| crystal | space group | system | functional | remark | result |
|---|---|---|---|---|---|
| Lu$_{3}$ScS$_{4}$ (lutetium scandium sulfide) | #221 | neutral Sc vacancy (VSc), 32-atom simulation cell | PW91 | - | DOS near E$_{F}$ (about ±0.4 eV) 0.412 states/eV per atom |
| Fe-Pd-Ni compound FePdNi | #44 | - | EAM (force field) | - | lowest zone-center optical phonon frequency (negative if imaginary) 131.6 cm-1 |
| LaBr$_{2}$Cl | #6 | - | PET-OMat-S (machine-learned potential) | - | cell volume per atom 30.5 Å3/atom |
| B3 aluminum phosphide(1 1 0) surface | - | 7.8 Å thick film | PBEsol | - | IP 5.77 eV |
| In-Ga compound In$_{2}$Ga | #139 | (0 0 1) slab, 6.3 Å thick film | PBEsol | - | DOS near E$_{F}$ (about ±0.2 eV) 0.575 states/eV per atom |
| PdNiSi$_{2}$ (palladium nickel silicide) | #25 | (1 1 0) slab, 9.1 Å thick film | r²SCAN | - | average nearest-neighbor distance ⟨d$_{NN}$⟩ 2.342 Å; extent of the slab's atomic coordinates along the surface normal 6.954 Å; separation of the closest pair of atoms 2.273 Å |
| BaReO$_{3}$ (barium rhenium oxide) | #221 | P incorporated on the O sublattice (PO), on 1 of 24 sublattice sites | LAK | doubtful | DOS near E$_{F}$ (about ±0.4 eV) 0.541 states/eV per atom |
| CoWP | Pnma | - | PBE | - | formation energy -0.45 eV/atom |
| ZrSnS$_{4}$ (zirconium tin sulfide) | #10 | two-dimensional crystal, 2-layer-thick film | TPSS | - | CBM depth below vacuum 6.35 eV |
| L10 NiPd | P4/mmm | (110) surface, 9.4 Å film | PBE | - | magnetic moment 0.56 μB per atom |
| BaCuP (barium copper phosphide) | #194 | (11$\bar{2}$0) slab, 4.2 Å thick film | PBE | - | surface energy 0.58 J/m2 |
| AlB2-type MgB2 | P6/mmm | (11-20) surface, 4.6 Å film | PBE+D3(BJ) | - | electron work function 4.35 eV |